Simulation summary

crystal, space group, case, functional, refractive index at λ = 589 nm from the Bethe–Salpeter equation
rhombohedral NbBiSr2O6, #148, at the lattice parameters of Ba2BiNbO6, HSE06+BSE, 2.561
tetragonal Na3BrI2, #139, -, G0W0+BSE, 1.856
trigonal Sc2La4O9, #156, -, HSE06+BSE, 2.234
monoclinic Hf2La2O7, #12, -, G0W0+BSE, 1.948